KRb3Pd2O4 (space group Cm); DFT-HSE06 (remark: doubtful: it includes the strain energy of another functional's geometry); formation energy referenced to the Immm phases of Rb₂PdO₂ and K₂PdO₂ 3.708 meV per atom